B6O in R-3m, boron monovacancy, Wyckoff site 18h, x = 0.16, y = 0.84, z = 0.14
functional: r2SCAN with HSE06 band edges
emission width at 300 K (hole capture at charge -1): 0.41 eV

CaAlSiO4F in C2/c, P on Si's site
functional: r2SCAN with HSE06 band edges
emission width at 300 K (hole capture at charge 0): 1.20 eV

ordered Ga0.875Al0.125P in F-43m, phosphorus on the gallium site, site at 0 0 0, multiplicity 4, Wyckoff letter a
functional: r2SCAN with HSE06 band edges
emission width at 300 K (hole capture at charge 0): 0.26 eV

Mo2Se3S in P3m1, Mo vacancy, site 1b at 1/3 2/3 0.49
functional: r2SCAN+rVV10 with HSE06 band edges
emission width at 300 K (electron capture at charge 0): 0.17 eV